{"formula": "cesium protactinium neptunium oxide Cs2PaNp3O12", "sg": "P-1", "xc": "r2SCAN+U", "net magnetic moment μ [Bohr magnetons per atom]": 0.1}
{"formula": "Eu5Pt4", "sg": "Pnma", "xc": "DFT-r2SCAN", "net magnetic moment μ [Bohr magnetons per atom]": 3.9}